We ran DFT-PBEsol on RuCuAl2 (P4/mmm) and found that its lowest q = 0 optical phonon frequency ν_opt (minus sign if imaginary) is 125.2 cm⁻¹.
When hcp Co (+1.2% biaxial strain in the (0001) plane) is calculated with EAM (force field), the lowest q = 0 optical phonon frequency ν_opt (minus sign if imaginary) is 168.1 cm⁻¹.
When δ′-NbN (-2% biaxial strain in the (10-10) plane) is calculated with PET-OMAD-S (machine-learned potential), the lowest q = 0 optical phonon frequency ν_opt (minus sign if imaginary) is 185.0 cm⁻¹.
When CoPtSi2 (Pmn21, #31) is calculated with SevenNet-l3i5 (machine-learned potential), the lowest q = 0 optical phonon frequency ν_opt (minus sign if imaginary) is 51.47 cm⁻¹.
When CdI2-type PtO2 (+3.6% biaxial strain in the (0001) plane, other dimensions held) is calculated with DFT (LDA), the lowest q = 0 optical phonon frequency ν_opt (minus sign if imaginary) is 479.8 cm⁻¹.
We ran PET-OMat-S (machine-learned potential) on YScAuGa (F-43m, #216) and found that its lowest q = 0 optical phonon frequency ν_opt (minus sign if imaginary) is 38.04 cm⁻¹.
We ran DFT-PBE on rhombohedral AlF3 and found that its lowest q = 0 optical phonon frequency ν_opt (minus sign if imaginary) is 67.67 cm⁻¹, its ⟨ε∞⟩ is 1.946, its static refractive index n(0) averaged over directions is 1.395 and its birefringence Δn (ne − no) is 0.001. In the lab, it shows a refractive index of 1.35 (at 500 nm).
We ran DFT-PBE on CuPt-ordered GaAlAs2 and found that its lowest q = 0 optical phonon frequency ν_opt (minus sign if imaginary) is 67.38 cm⁻¹.
When MgZnO2 (P3m1, #156) is calculated with MACE-MPA-0+D3(BJ) (machine-learned potential), the lowest q = 0 optical phonon frequency ν_opt (minus sign if imaginary) is 127.4 cm⁻¹.
We ran DFT-r2SCAN on YGa3 (Pm-3m) and found that its lowest q = 0 optical phonon frequency ν_opt (minus sign if imaginary) is 81.14 cm⁻¹.
We ran DFT-PBE on Na2Li2OSe (R-3m, #166) (remark: doubtful) and found that its lowest q = 0 optical phonon frequency ν_opt (minus sign if imaginary) is -222.7 cm⁻¹.
We ran MACE-MPA-0 (machine-learned potential) on PdIn3 (Immm, #71) and found that its lowest q = 0 optical phonon frequency ν_opt (minus sign if imaginary) is 46.81 cm⁻¹.
We ran DFT-PBEsol on Tl2CdGeTe4 (I-42m, #121) (+2% uniaxial strain along [001], other dimensions held) and found that its lowest q = 0 optical phonon frequency ν_opt (minus sign if imaginary) is -28.97 cm⁻¹.
When a sheet of GaS (+1% uniaxial strain in its plane, at right angles to a shortest lattice vector) is calculated with PET-MAD-S 1.6 (machine-learned potential), the lowest q = 0 optical phonon frequency ν_opt (minus sign if imaginary) is 69.14 cm⁻¹.
When Sr2ZrTiO6 (Pmm2, #25) is calculated with DFT-PBE, the lowest q = 0 optical phonon frequency ν_opt (minus sign if imaginary) is -164.9 cm⁻¹, the ⟨ε∞⟩ is 4.940 and the static refractive index n(0) averaged over directions is 2.223.
When NaAs (P4/mmm, #123) is calculated with DFT-PBEsol, the lowest q = 0 optical phonon frequency ν_opt (minus sign if imaginary) is 140.7 cm⁻¹.
When rock-salt CaS (Fm-3m) (-1.2% biaxial strain in the (111) plane) is calculated with PET-OMat-S (machine-learned potential), the lowest q = 0 optical phonon frequency ν_opt (minus sign if imaginary) is 223.5 cm⁻¹.
We ran DFT-PBEsol on HfNbCN (P-6m2, #187) and found that its lowest q = 0 optical phonon frequency ν_opt (minus sign if imaginary) is 185.3 cm⁻¹.
When HgCuTa2O6 (R32) is calculated with MACE-MPA-0 (machine-learned potential), the lowest q = 0 optical phonon frequency ν_opt (minus sign if imaginary) is 59.90 cm⁻¹.
We ran PET-OMAD-S+D3(BJ) (machine-learned potential) on Sn3S2Se4 (P3m1, #156) (remark: doubtful: it relaxed to a cell whose proportions differ from the given one's by over 8%) and found that its lowest q = 0 optical phonon frequency ν_opt (minus sign if imaginary) is 31.31 cm⁻¹.
We ran MACE-MPA-0 (machine-learned potential) on TaWN2 (Pmm2, #25) (-0.5% biaxial strain in the (010) plane) and found that its lowest q = 0 optical phonon frequency ν_opt (minus sign if imaginary) is 120.8 cm⁻¹.
We ran PBE+D3(BJ) on InGaSeTe (P-3m1, #164) (+2% biaxial strain in the (0001) plane, other dimensions held) and found that its lowest q = 0 optical phonon frequency ν_opt (minus sign if imaginary) is 15.47 cm⁻¹.
We ran DFT-PBE on Al3BN2As2 (Pmm2) and found that its lowest q = 0 optical phonon frequency ν_opt (minus sign if imaginary) is -595.9 cm⁻¹.
We ran DFT-PBE on CdHgS2 (R3m, #160) and found that its lowest q = 0 optical phonon frequency ν_opt (minus sign if imaginary) is 31.64 cm⁻¹.
We ran DFT-r2SCAN on Sn2SSe (P4/mmm, #123) (+0.8% uniaxial strain along [100]) and found that its lowest q = 0 optical phonon frequency ν_opt (minus sign if imaginary) is -120.1 cm⁻¹.
We ran DFT-r2SCAN on C15 ZrV2 (Fd-3m, #227) (+1.2% biaxial strain in the (001) plane) and found that its lowest q = 0 optical phonon frequency ν_opt (minus sign if imaginary) is -44.50 cm⁻¹.
When Nb3Co3Ge2Si (P-6) is calculated with MACE-MPA-0 (machine-learned potential), the lowest q = 0 optical phonon frequency ν_opt (minus sign if imaginary) is 83.40 cm⁻¹.
We ran GFN1-xTB (tight binding) on WMo3S8 (Cm) (remark: doubtful: it relaxed to a cell whose proportions differ from the given one's by over 8%) and found that its lowest q = 0 optical phonon frequency ν_opt (minus sign if imaginary) is 25.62 cm⁻¹.
We ran DFT-r2SCAN on a free-standing 2D crystal of InTe and found that its lowest q = 0 optical phonon frequency ν_opt (minus sign if imaginary) is 29.59 cm⁻¹.
When Al3PAs2 (Imm2) is calculated with DFT-PBEsol, the lowest q = 0 optical phonon frequency ν_opt (minus sign if imaginary) is 91.98 cm⁻¹, the ⟨ε∞⟩ is 9.140 and the static refractive index n(0) averaged over directions is 3.023.
We ran SevenNet-l3i5 (machine-learned potential) on WMoMnB2 (Cmmm, #65) and found that its lowest q = 0 optical phonon frequency ν_opt (minus sign if imaginary) is 109.2 cm⁻¹.
When CoNiSi4 (P4/mmm, #123) (-3% biaxial strain in the (001) plane) is calculated with DFT-PBEsol, the lowest q = 0 optical phonon frequency ν_opt (minus sign if imaginary) is 205.0 cm⁻¹.